Computed values

α-gallium oxide, F$_{i}$, charge state -1 by DFT-HSE06 → nearest-neighbor F–Ga distance (2 Ga atoms) 1.89 angstrom, longitudinal force constant Φ$_{L}$(F–Ga) for the 2 Ga atoms nearest to F 7.3 eV/Å², nearest-neighbor F–O distance (6 O atoms) 2.27 angstrom, longitudinal force constant Φ$_{L}$(F–O) for the 6 O atoms nearest to F 7.1 eV/Å²
interstitial O near the interface of Al2O3 on As-terminated In0.5Ga0.5As(001), 0.4 Å into the In0.5Ga0.5As from interface 1, the upper As-terminated (001) face of In0.5Ga0.5As against Al2O3, bonded to 3 Al at charge 0, bonded to 3 Al at charge -2 by DFT-HSE06 (remark: one site in one model; one charge is only metastable; the defect moves or rebonds away from this site; its depth differs with its charge; this method missed its lab check) → thermodynamic charge transition level ε(0/-1) referenced to the In$_{0.5}$Ga$_{0.5}$As valence band maximum -0.84 eV, distance below the In$_{0.5}$Ga$_{0.5}$As CBM of the Fermi level at which charge states 0 and -1 have equal formation energy 1.36 eV, 0/-1 CTL referenced to the VBM of amorphous Al$_{2}$O$_{3}$ 3.18 eV, CTL (0/-1) depth below the a-Al$_{2}$O$_{3}$ CBM 2.25 eV
the reaction Ir(EtCp)(chd)* → Ir(cyclo[CH2CHCHCHCHCH])(EtCp)* + H* on Ir(111) precovered with 1.2 (EtCp) per nm², 1.61 nm² cell, chd: 1,3-cyclohexadiene by rev-vdW-DF2 → C–H distance in the transition state, breaking bond 1.71 angstrom, ν‡ (magnitude of the imaginary frequency, fixed slab) 437 cm⁻¹, q$_{Bader}$(ads) at the TS 0.42 e, ZPE correction to the forward barrier -0.06 eV
a-InGaZnO$_{4}$ model prepared by cooling at 3 K/ps, O atom (bonded to 1 In, 1 Ga and 2 Zn; 3.59 Å from the defect) at an O vacancy holding one H (charge -1; as H on metal; the missing O was bonded to 2 Ga and 2 Zn; nearest metals Ga at 1.6 Å, Zn at 1.7 Å, Zn at 2.0 Å, Ga at 2.5 Å and Zn at 3.4 Å) by DFT-r2SCAN (remark: not checked against measurements; a learned potential made the glass; it may ionize in a larger cell; metals trap two of the electrons, and in HSE06 such forms are almost never as stable as charge +1; without the cell's charged background, about 0.2 eV higher per unit of positive charge; with the core hole its sign may differ) → O 1s XPS binding energy shift (initial-state approximation) referenced to the mean of all O sites in the defect-free film 0.17 eV, initial-state O 1s core-level binding energy shift relative to the same atom in the defect-free structure -0.11 eV
α-alumina (R$\bar{3}$c, No. 167), Na$_{Al}$, overall spin moment 3 μB when the defect charge is +1, 2 μB when it is 0 by DFT-r2SCAN (remark: the spin is unsure; from an extrapolated curve; such values missed their lab check) → reorganization energy in charge state +1, from the optimized geometry of charge state 0 0.58 eV, S (q = +1, from the q = 0 geometry) 8.0
a-GaZnO (Ga:Zn = 2:1), O atom (neighbours Ga at 1.89 Å (which has 4 O), Zn at 1.91 Å (3 O), Ga at 2.03 Å (3 O); 2.69 Å from the defect) at an O vacancy (charge 0; the missing O was bonded to 2 Ga and 1 Zn; nearest metals Ga at 1.5 Å, Ga at 1.7 Å, Zn at 2.6 Å, Zn at 3.2 Å and Ga at 3.6 Å) by r2SCAN ΔSCF (remark: not checked against measurements; a learned potential made the glass) → ΔBE(O 1s) relative to the O mean in the defect-free film 0.25 eV
HfZrO4 (Pc), C on O's site, on the O site with 2 Hf + 2 Zr neighbours at a mean 2.19 Å, net spin 1 μB at charge -1 and 0 μB at charge -2 by DFT-HSE06 (remark: one charge is never the lowest (negative U); the host also self-traps holes; such barriers missed their lab check, and real ones can be far lower) → hole capture barrier from Marcus theory (initial charge state -2) 0.87 eV
amorphous In-Ga oxide (In:Ga = 1:2), Ga atom (bonded to 4 O; 3.59 Å from the defect) at an O vacancy (charge 0; the missing O was bonded to 2 In and 1 Ga; nearest metals In at 1.8 Å, Ga at 1.8 Å, In at 2.5 Å, Ga at 3.6 Å and Ga at 3.6 Å) by LAK on r2SCAN geometries (remark: such values missed their lab check; a learned potential made the glass) → C_Q(⁷¹Ga) 19.7 MHz
(001)-cut slab of alpha-PbO$_{2}$-type SnO$_{2}$ (Pbcn) with 3 cationic layers and vacuum on both sides, orientation given in the axes of a 4.7 × 5.7 × 5.2 Å cell, both faces clean by r2SCAN+rVV10 (remark: not checked against measurements; the k-mesh can miss a band edge) → mean electron affinity χ of the two faces, referenced to the bulk conduction band minimum 6.31 eV
Si(100)-(2×1):H with one H bonded to each Si of every dimer, band of the Ru-C stretch of CH bonded to two C and Ru (mixed with the skeletal bend at CH bonded to two C and Ru; one mode per cell) at the reacting site after the step Si-H* + Ru(EtCp)(dmpd) → Si-Ru(EtCp)* + Hdmpd (dmpd = 2,4-dimethylpentadienyl), slab model with a cell area of 1.2 nm² by rev-vdW-DF2 (remark: not checked against measurements; the product may have lower forms) → infrared intensity I$_{⊥}$ (per cell, field perpendicular to the surface plane) 0.4 km/mol
gaseous Y(OH)(OiPr)2, name: hydroxodiisopropoxoyttrium by ωB97X-D3(BJ) → energy of zero-point vibrations 5.670 eV
amorphous In-Ga oxide (In:Ga = 2:1), O atom (bonded to 1 In and 2 Ga at 1.90 to 2.18 Å), defect-free, quenched sample 8 by r2SCAN with semicore states (remark: such values missed their lab check; a learned potential made the glass) → NQCC C_Q for ¹⁷O -3.85 MHz
clean ($\bar{1}$11) surface of monoclinic ZrO$_{2}$, ordered monolayer of the thiol C11H24OS (R-SH → RS* + H*, R = 11-hydroxyundecyl, H* on a surface anion), coverage 4.51 molecules nm⁻², 2 per surface cell by rev-vdW-DF2 (remark: this kind of calculation missed its lab check; protons moved, so the layer isn't quite the equation's product) → monolayer thickness (top atom of the uncoated surface to top atom of the molecules, excluding H) 13.0 angstrom
MoCp(CO)2(NO) adsorbed on Mo(321) precovered with 10.8 NH per nm², periodic surface cell of 1.67 square nanometres by rev-vdW-DF2 (remark: the surface itself rearranges; an adsorbed state may be short-lived; it may split as it lands) → nearest-neighbour distance from adsorbate Mo to surface Mo 3.16 angstrom, minimum adsorbate–surface O–Mo distance 2.16 angstrom, minimum adsorbate–surface N–Mo distance 2.05 angstrom, longest intra-adsorbate Mo-C bond length 2.42 angstrom, r$_{max}$(C–C), adsorbate-internal bonds 1.43 angstrom, longest intra-adsorbate C-O bond length 1.22 angstrom
rock salt Zn0.67Mg0.33O with S on 2.08% of the anion sites, stress-free, one quasi-random Zn32Mg16O47S cell by r2SCAN+rVV10 → V per cation 19.27 Å³
HfSiO$_{4}$ in non-crystalline form, reaction Hf-O + HBr → Hf-Br + H-O of one molecule with one Hf-O bond, for one 2.11 Å bond chosen as representative, with 6 O around the Hf under attack and 1 Si plus 2 Hf around the leaving O, at 92° and 135° to the bond by r2SCAN+rVV10 (remark: barely checked against measurements; a learned potential made the glass; probably about 0.2 eV too low, to judge by coupled cluster on molecules; the search is unsure in glasses with a metal; next to no barrier is left with zero-point energy; the attacked bond doesn't fully break) → activation energy relative to the molecule's lowest-energy state next to the bond 0.04 eV
thermal ALD of TiSi onto the Si-terminated TiSi(210) substrate (b < c < a axis convention) with a TiI4 → Si2Cl6 → H2 cycle, doses: 10 Pa for 2 s then 100 Pa for 10 s then 100 Pa for 10 s, with 5 s purges by a mean-field microkinetic model on rev-vdW-DF2 (worse than guessing on published processes) (remark: this model missed its lab check; some by-products' volatility is assumed; no growth of TiSi; that may be false, as this functional puts deposition too far uphill; not yet steady) → net growth per cycle of silicon at a deposition temperature of 300 °C 0.00 atoms/nm², net growth per cycle of titanium at a deposition temperature of 300 °C 0.00 atoms/nm²
wurtzite aluminum nitride (P6$_{3}$mc, No. 186), Ca$_{Al}$-Zr$_{Al}$ associate, charge -1, spin 1/2, about Cs symmetry, nucleus: Zr with 5 N at 2.07 to 2.73 Å, part of the defect and with the most spin by r2SCAN on HSE06 geometries → spin density integrated over the atom's Voronoi cell 0.514 electrons
cubic Y2O3 (Ia-3), Al on Y's site next to Zr on Y's site, charge 0, spin 1/2, on the Y site with 6 O at a mean 2.28 Å and the Y site with 6 O at a mean 2.28 Å, about C1 symmetry, nucleus: O with 4 Y at 2.23 to 2.29 Å, 2.27 Å from the atom with the most spin by DFT-HSE06 → isotropic ¹⁷O hyperfine constant A$_{iso}$ -14.8 MHz, ¹⁷O anisotropic hfi parameter (A∥ − a)/2 -3.52 MHz, eQV_zz/h at the ¹⁷O nucleus -0.79 MHz, nuclear quadrupole coupling asymmetry η 0.58, spin density integrated over the atom's Voronoi cell 0.065 electrons, s-projected spin magnetization within the atom's PAW sphere 0.002 electrons
a-InZnO (In:Zn = 2:1), O atom (bonded to 3 In and 1 Zn; 2.68 Å from the defect) (the lower in coupling of 2 such) at an O vacancy holding two H (charge 0; as two H on metals; the missing O was bonded to 4 In; nearest metals In at 1.9 Å, In at 2.1 Å, In at 2.4 Å, In at 2.6 Å and In at 3.4 Å) by DFT-r2SCAN (remark: such values missed their lab check; a learned potential made the glass; the sign means little, as η is near 1) → NQCC C_Q for ¹⁷O -2.64 MHz, asymmetry parameter of the nuclear quadrupole interaction 0.97
interstitial H near the interface of HfO2/SiO2 on Si(110), 1.2 Å into the Si from interface 1, the upper (110) face of Si against SiO2, bonded to 1 O at charge +1, bonded to 1 Si at charge -1 by TASK (remark: one site in one model; shallow levels aren't counted; its depth differs with its charge) → stable charge state at the Si VBM 1 e, equilibrium defect charge for the Fermi level at E$_{C}$ of Si -1 e
polar orthorhombic ZrO$_{2}$ (space group Pca2_1) with 3.12% of the cations replaced by Y and 1.56% of the anions replaced by H, σ = 0, Zr$_{31}$YO$_{63}$H SQS (one configuration), lowest path found for P reversal of 32 f.u., no constraint on the path by HSE06 on r2SCAN+rVV10 geometries → computed energy band gap (at the transition state) 5.7 eV
one antimony atom incorporated on the aluminum sublattice in the outermost plane of the aluminum-terminated (100) face of NiAl by BEEF-vdW on rescaled rev-vdW-DF2 geometries (remark: the same calculation in rev-vdW-DF2 missed its lab check on pure metals; run without spin, though it may be magnetic; metastable, as the impurity lies lower away from the site) → energy of segregation from the corresponding site 5.7 Å deep to this site (negative if favorable) -2.44 eV
hexagonal TaN (tantalum nitride) (P$\bar{6}$2m, No. 189), P$_{i}$, other low-energy position, P in place of a host N pushed off-site, P neighbors Ta ×5 and N ×3, P offset 0.19 Å from the nearest regular N lattice site by RPBE on rescaled r2SCAN geometries (remark: not checked against measurements; the small cell strains the interstitial, raising its energy) → energy relative to r2SCAN's most stable site (P next to 5 N and 5 Ta, host N displaced off the lattice sites), without zero-point energy 0.13 eV
amorphous phase of In-Ga-Zn-O with 5:1:6 cation stoichiometry, O atom (bonded to 1 In and 3 Zn; 2.78 Å from the defect) at an O vacancy with one H 2.0 Å away (charge -1; as H on metal; the missing O was bonded to 1 In, 1 Ga and 1 Zn; the metals nearest to the vacant site are Zn at 1.6 Å, Ga at 1.7 Å, In at 2.3 Å, Zn at 3.4 Å and In at 3.4 Å) by DFT-r2SCAN (remark: not checked against measurements; a learned potential made the glass; it may ionize in a larger cell; metals trap two of the electrons, and in HSE06 such forms are almost never as stable as charge +1; without the cell's charged background, about 0.2 eV higher per unit of positive charge; with the core hole its sign may differ) → O 1s XPS binding energy shift (initial-state approximation) referenced to the mean of all O sites in the defect-free film 0.06 eV, initial-state O 1s core-level binding energy shift relative to the same atom in the defect-free structure -0.17 eV
gas-phase dissociative ionization e⁻ + YH(NEtMe)2 → Y(NEtMe)2 + H⁺ + 2 e⁻ by B2GP-PLYP-D3(BJ)//ωB97X-D3(BJ) (remark: not checked against measurements) → thermochemical reaction threshold ΔE(0 K) 16.55 eV
Ti2N (P42/mnm), anti-rutile-type structure, in tension along [001], other stresses relaxed by RPBE (remark: the same calculation in r2SCAN missed its lab check) → theoretical tensile strength, taken at the first true-stress peak 36.4 GPa
self-supporting (011)-cut sheet of orthorhombic HfO$_{2}$ (polar space group Pmn2_1, No. 31) made up of 5 layers of cations, orientation given for a 3.4 × 5.1 × 3.8 Å bulk cell, each surface with 2 NH in place of 2 O per 43 Å² by r2SCAN+rVV10 (remark: not checked against measurements; it may have no barrier to the lower form; sensitive to the arrangement of H; only metastable; the k-mesh can miss a band edge) → depth of the bulk conduction band minimum below the vacuum level of the positive polar face 1.33 eV, electron affinity E$_{vac}$ − E$_{C}$ (bulk E$_{C}$, surface with negative bound polarization charge) 3.50 eV
amorphous phase of In-Ga-Zn-O with 10:1:1 cation stoichiometry, hydroxyl's O at interstitial H (charge +1) by DFT-r2SCAN (remark: such values missed their lab check; a learned potential made the glass; some sites aren't minima in HSE06; some sites include a lasting rearrangement of the glass) → mean absolute ¹⁷O NQCC (C_Q) of 28 oxygen sites 5.48 MHz, smallest absolute ¹⁷O NQCC (C_Q) of 28 oxygen sites 3.38 MHz, largest absolute ¹⁷O NQCC (C_Q) of 28 oxygen sites 7.27 MHz, 1σ scatter of absolute ¹⁷O C_Q values over 28 sites 1.08 MHz, average of abs(C_Q) for oxygen-17 over the 6 sites where it is bound to 2 In 6.27 MHz, average magnitude of C_Q = e²qQ/h for ¹⁷O over the 7 sites with a bonding environment of 2 In and 1 Zn 5.40 MHz
breaking of the In-As bond in a cluster model of InAs, In(OH)$_{2}$(H$_{2}$O)-AsH$_{2}$, on reaction with HF in the aqueous phase, 6 additional explicit H₂O, etchant at 1 mol L⁻¹, path starting with binding of the new group at the metal center by r2SCAN-D4/SMD//B3LYP-D4 (remark: this method missed its lab check; includes the metal's uptake of water; the metal may hold too few waters) → free energy of the product complex with respect to the isolated reactants at 25 °C -14.6 kJ mol⁻¹
amorphous In-Ga-Zn oxide (In:Ga:Zn = 1:2:1), O atom (bonded to 2 In and 1 Ga; 2.33 Å from the defect) at interstitial H (charge -1; as a hydroxyl; nearest metals Ga at 2.4 Å, Ga at 2.4 Å, In at 2.8 Å, Ga at 2.9 Å and Ga at 3.0 Å) by DFT-r2SCAN (remark: such values missed their lab check; a learned potential made the glass; it may ionize in a larger cell; metals trap two of the electrons, and in HSE06 such forms are almost never as stable as charge +1; includes a lasting rearrangement of the glass; the sign means little, as η is near 1) → NQCC C_Q for ¹⁷O 4.83 MHz, asymmetry parameter of the nuclear quadrupole interaction 0.96
layered h-AlN (constrained flat) doped with 8.33 cat.% Si and with C on 8.33% of the anion sites, stress-free, Al$_{44}$Si$_{4}$C$_{4}$N$_{44}$ SQS supercell, one configuration by r2SCAN+rVV10 (remark: not checked against measurements) → E − E$_{wz}$ 272.4 meV per formula unit